Simulation summary

Task: estimate the HISS result for an isolated sheet of Mo₃S₂Se₄ in Cm, no. 8 (2 monolayers).
Answer: calculated energy band gap 1.49 eV

Task: estimate the r2SCAN meta-GGA result for a neutral N vacancy (site 4 of 5) in Sc2GaAl2N5 in R3m (40-atom cell, from the pure elements).
Answer: formation energy 4.51 eV

Task: estimate the GGA-PBEsol result for HfZr₅N₅ in C2/m, no. 12.
Answer: elastic Debye temperature θD 560.6 K

Task: estimate the r2SCAN meta-GGA result for a neutral missing N atom (V(N)) (next to 1 C) in CoC₆N₆H₈O₂ in C2/m, no. 12 (simulation box of 46 atoms).
Answer: net μ_spin per cell 5 μ_B and maximum atom-resolved spin moment 2.663 μ_B

Q: What does r2SCAN meta-GGA give for a Cr atom occupying a Nb lattice site (Cr(Nb)) in hexagonal NbSi₂ (Cr doping level: 16.7%)?
A: The a-axis length is 4.754 angstrom, the lattice constant c is 6.527 angstrom, the ⟨d⟩ from the doped site to its 10 NNs is 2.641 angstrom and the volume change per atom is -3.027 %.

Q: What does HSE06 hybrid DFT give for ordered Cd₀.₄Hg₀.₆S₀.₂Te₀.₈(010) in Cm, no. 8 (d_slab = 4.5 Å)?
A: The calculated energy band gap is 2.28 eV.

Q: What does GGA-PBEsol give for Ga substituting for Pt in Pt2Pd in I4/mmm (1 in 18)?
A: The a-axis length is 2.759 angstrom, the lattice constant c is 11.66 angstrom, the ⟨d⟩ from the doped site to its 12 NNs is 2.733 angstrom and the volume change per atom is -0.288 %.

Task: estimate the HSE06@PBE result for MgHgBeS₃ in P3m1, no. 156.
Answer: calculated energy band gap 2.26 eV

Task: estimate the HISS result for AgTl₂CrCl₆(010) in C2/m, no. 12 (d_slab = 6.9 Å).
Answer: electron affinity (EA) 4.48 eV

Q: What does MACE-MPA-0 (machine-learned potential) give for Bi₅Sb₇(010) in Cm, no. 8 (d_slab = 13.2 Å) (remark: doubtful: the cells may differ in a second way, such as a distortion that only some of them made, so their differences needn't come from the stated change)?
A: The surface energy γ is 0.34 J/m^2.

Task: estimate the MACE-MPA-0 (machine-learned potential) result for AgSb₃Te₄ in I4/mmm, no. 139.
Answer: Hill shear modulus 17.57 GPa, VRH Young's modulus 46.31 GPa, elastic stiffness coefficient c11 99.24 GPa, elastic stiffness coefficient c12 19.69 GPa, elastic stiffness coefficient c13 13.91 GPa and elastic stiffness coefficient c33 89.61 GPa

Q: What does r2SCAN meta-GGA give for Ti₂Si(100) in I4/mcm, no. 140 (d_slab = 12.2 Å)?
A: The workfunction is 2.89 eV.

Q: What does GGA-PBEsol give for a neutral missing Ta atom (Va(Ta)) (next to 1 Au, 3 Ta and 12 V) in Ta₃V₈Au in P3m1, no. 156 (simulation box of 36 atoms)?
A: The DOS within ~0.4 eV of EF is 1.094 states/eV per atom.

Q: What does HISS give for the (001) surface of Zr5Te4 in I4/m (5.7 Å film)?
A: The DOS within ~0.2 eV of EF is 0.614 states/eV per atom.

Q: What does rMS-RPBEl give for YbFe₄Ge₂(100) in P4₂/mnm, no. 136 (d_slab = 7.1 Å) (remark: 4f moments left out)?
A: The DOS within ~0.2 eV of EF is 0.708 states/eV per atom, the spin polarisation in the vicinity of the Fermi level is -8.57 % and the maximum atom-resolved spin moment is 2.337 μ_B.

Q: What does r2SCAN+D3(BJ)-ATM give for C substituting for N (site 1 of 2) in Hf2ZrN2 in R3m (1 in 14)?
A: The DOS within ~0.4 eV of EF is 0.558 states/eV per atom.

Task: estimate the r2SCAN meta-GGA result for a film, in (001) orientation, of Ti₃Ni (thickness ≈ 8 Å, Pt substituted for the outermost Ni).
Answer: total magnetic moment per atom 0.34 μ_B/atom

Q: What does r2SCAN meta-GGA give for Rb₆Ag₃Cr₃SeCl₁₇ in P1, no. 1 (remark: doubtful)?
A: The maximum atom-resolved spin moment is 2.856 μ_B.

Task: estimate the WC result for SrTiO₃(010) in P2₁/m, no. 11 (d_slab = 7.7 Å) (remark: doubtful: it includes the strain energy of another functional's geometry).
Answer: surface energy γ 0.88 J/m^2

Task: estimate the GGA-PBEsol result for Ca₂ZnNAs in P4/mmm, no. 123.
Answer: bulk elastic modulus 77 GPa

Task: estimate the PBEsol+DMFT result for an Y atom occupying a Ru lattice site (Y(Ru)) in TiSi2-type RuAl₂ (on 1 of 8 sublattice sites).
Answer: highest long-lived on-site d-electron moment in the paramagnetic (PM) phase 0.086 μ_B and maximum equal-time d-shell moment 1.436 μ_B

Task: estimate the r2SCAN meta-GGA result for V₃BC in Cmcm, no. 63.
Answer: mass per unit volume 5.805 g/cm^3, mean NN distance 2.019 angstrom, a-axis length 2.946 angstrom, b lattice parameter 9.368 angstrom, lattice constant c 7.284 angstrom and average nearest-neighbor distance around C (CN = 6) 2.003 angstrom

Q: What does r2SCAN meta-GGA give for a neutral Co antisite on the Cr site (Co(Cr)) in V₄CrCo in P4/mmm, no. 123 (simulation box of 24 atoms)?
A: The average displacement of first-nearest-neighbor atoms away from the defect site is 0.015 angstrom and the max. displacement of host atoms is 0.028 angstrom.

Q: What does GGA-PBEsol give for VCrMnGe(110) in F4̄3m, no. 216 (d_slab = 8.1 Å) (remark: doubtful)?
A: The total magnetic moment per atom is 0.63 μ_B/atom.

Task: estimate the r2SCAN meta-GGA result for SrCa₂Au in P4mm, no. 99.
Answer: a-axis length 3.799 angstrom, lattice constant c 9.708 angstrom, mass per unit volume 4.323 g/cm^3, mean NN distance 3.337 angstrom and shortest interatomic distance 3.126 angstrom

Q: What does MVS give for a vanadium atom occupying a S lattice site in KCrS₂O₈ in P3̄, no. 147 (on 1 of 6 sublattice sites)?
A: The net μ_spin per cell is 8.009 μ_B and the maximum atom-resolved spin moment is 2.652 μ_B.

Task: estimate the r2SCAN meta-GGA result for Ca₂WO₅(001) in C2, no. 5 (d_slab = 5.4 Å).
Answer: surface energy γ 0.70 J/m^2

Q: What does HSE06 hybrid DFT give for a film, in (110) orientation, of CaLaPdAu (around 10 Å in thickness)?
A: The calculated energy band gap is 0.00 eV.

Task: estimate the HSE06 hybrid DFT result for Ba₂Cu₃O₅(100) in Cmmm, no. 65 (d_slab = 5.9 Å).
Answer: workfunction 3.62 eV

Q: What does r2SCAN+D3(BJ)-ATM+SOC give for TiNbMoAl(110) in P4mm, no. 99 (d_slab = 6.9 Å)?
A: The workfunction is 4.63 eV.

Task: estimate the r2SCAN meta-GGA result for the (110) surface of Mg3PdAu in Cmcm (9.0 Å film).
Answer: workfunction 3.82 eV

Q: What does SevenNet-l3i5 (machine-learned potential) give for SrPdF₆ in R3̄m, no. 166?
A: The ΔHf is -2.34 eV atom⁻¹.